DFT results

Al2O3 glass, one He atom by transition-state theory on r2SCAN+rVV10 (remark: not checked against measurements; a learned potential made the glass; uncertain by an order of magnitude or more; a real film may be far more permeable) → 5-cell median of log₁₀ permeability at 25 °C in the dilute limit, with permeability in mol·m/(m²·s·Pa) -40.6, 5-cell median of log₁₀ permeability at 200 °C in the dilute limit, with permeability in mol·m/(m²·s·Pa) -30.6, 5-cell median of log₁₀ permeability at 400 °C in the dilute limit, with permeability in mol·m/(m²·s·Pa) -25.6
3-atom silver cluster on the (0001) surface of ruthenium, unreacted with the surface by RPBE (remark: the same calculation in r2SCAN+rVV10 missed its lab check; the heaped form may be barely stable, or a saddle) → energy of the heaped or upright form less the flat-lying form 0.97 eV
the reaction Al(CH3)BrCl* → AlBrCl* + CH3* on Al-terminated Al3Ta(110) by r2SCAN+rVV10//rev-vdW-DF2 (remark: this method puts whole depositions too far uphill) → ΔrE for separately adsorbed species 0.71 eV
the reaction Al(acac)* → Al* + acac* on Cu(111), acac: acetylacetonate by optB88-vdW//rev-vdW-DF2 (remark: this method puts whole depositions too far uphill) → ΔrE for separately adsorbed species 2.32 eV
β-phase ZrF4(-111), reaction ZrCl2* + F* + SiCl4(g) → ZrCl3* + SiFCl3(g) at a top Zr atom (originally bonded to 6 F), 1.80 nm² cell by r2SCAN+rVV10 (remark: not checked against measurements; a state may be metastable) → reaction energy ΔE for taking up the ligand -0.06 eV
LuPdIn in No. 189 by DFT-PBEsol (remark: not checked against measurements) → (ρ₀λ)_a, constant mean free path 22.2 ×10⁻¹⁶ Ω m², ρ₀λ product along c (constant mean free path approximation) 9.03 ×10⁻¹⁶ Ω m², ρλ averaged over directions at constant λ 14.9 ×10⁻¹⁶ Ω m²
non-crystalline In–Ga–Zn oxide with [In]:[Ga]:[Zn] = 1:2:1, O atom (bonded to 2 In and 1 Ga; 3.04 Å from the defect) at interstitial H (charge +1; as a hydroxyl; nearest metals Zn at 2.4 Å, Ga at 2.4 Å, In at 2.4 Å, Ga at 2.8 Å and In at 2.8 Å) by DFT-r2SCAN (remark: such values missed their lab check; a learned potential made the glass) → C_Q(¹⁷O) 4.95 MHz, EFG asymmetry parameter η 0.66
Co substituting for Ru at the Σ3 (112)[1-10] symmetric tilt grain boundary in CsCl-type RuAl, 1.15 solute atoms per nm² by DFT (LDA) (remark: the functionals differ on the solute's moment) → magnetic moment of the Co solute 0.57 μ_B
monoclinic hafnia, C_i defect, net spin 0 μB at charge 0 and 1 μB at charge -1, in a metastable form at charge 0 by DFT-HSE06 (remark: one charge is never the lowest (negative U); such energies were too low in their lab check) → vertical PL energy, conduction band electron captured by the defect at q = 0 0.48 eV, optical ionization energy (vertical) for electron detrapping from charge -1 3.50 eV
isolated neutral Na–Pt diatomic system, lowest electronic state found, head-on collision, by centre-of-mass energy by scalar-relativistic PBE0 (remark: not checked against measurements; lacks spin-orbit coupling, which matters here) → r_min at 1 eV 1.852 Å, r_min at 3 eV 1.718 Å, r_min at 10 eV 1.491 Å, r_min at 30 eV 1.260 Å, r_min at 100 eV 0.998 Å
Ta in place of Hf at the 180° domain wall on (010) in polar orthorhombic (Pca21) HfO2, with the tetragonal pattern kept and the polar layers in register, charge +1, defect at (0, 0, 0) of the non-polar parent's cell, one defect per 53 Å² of wall, wall moving with oxygen staying in its cation tetrahedron by r2SCAN on r2SCAN+rVV10 geometries (remark: not checked against measurements; uncorrected for its images' field, which can attract the wall) → domain-wall step barrier through the defect, easier direction 0.416 eV, energy barrier for the domain wall to step through the defect in the harder direction 0.459 eV, overall activation energy for the domain wall to cross the defect, easier direction 0.493 eV, overall activation energy for the domain wall to cross the defect, harder direction 0.493 eV
gas-phase dissociation BH2(OEt) → BH(OEt) + H by r2SCAN-D4//ωB97X-D3(BJ) (remark: not checked against measurements) → energy required to break the bond at T = 0 K 4.21 eV